Calculated properties

crystal	method	remark	result	experiment
rhombohedral Sb(0001)/cubic NbN(100)	r2SCAN+rVV10	-	separation work 0.775 J m-2; shortest nearest-neighbour distance across the interface 2.89 angstrom; contact potential Vc 1.17 eV	-
Si₀.₈Lu₀.₂O₁.₉/GaN heterojunction	r²SCAN	a learned potential made the glass	mass density of the insulator 3.37 g cm⁻³; electronic dielectric constant of the gate insulator 2.35	-
P63/mmc Ti3Al(0001) on P-3m1 CaZn2As2(0001)	r2SCAN+rVV10	this method failed a lab check: work of separation	separation work 2.19 J m-2	-
β-In0.5Ga1.5O3/β-Ga2O3 on β-In0.25Ga1.75O3(−201)	a dielectric-dependent hybrid + spin-orbit coupling	-	ΔEc (β-Ga₂O₃ relative to β-In₀.₅Ga₁.₅O₃) 0.0403 eV; computed energy gap of β-In₀.₅Ga₁.₅O₃ 4.54 eV; computed energy gap of β-Ga₂O₃ 4.80 eV	-
Au(001)/ZrO₂(210) (polar orthorhombic hafnia type)	r2SCAN+rVV10 with HSE06 band edges	-	n-SBH 2.63 eV	Au on ZrO2: Schottky barrier for electrons = 3.5 eV (ALD film on (100) Si, internal photoemission)
bilayer GeAs	r2SCAN+rVV10	-	interfacial work of separation 0.296 J m-2; shear stiffness Ks 30.0 GPa/nm; gap between the layers' outermost nuclei 1.87 angstrom	-
1L-GaTe/1L-PtTe₂	r2SCAN+rVV10	-	interface binding energy 12.8 meV/Å^2; interlayer distance 3.81 angstrom; interface dipole Δ -0.114 eV	-
bilayer ZrSeS	r2SCAN+rVV10	-	kn 59.2 GPa/nm; shear stiffness Ks 16.3 GPa/nm; gap between the layers' outermost nuclei 3.04 angstrom	-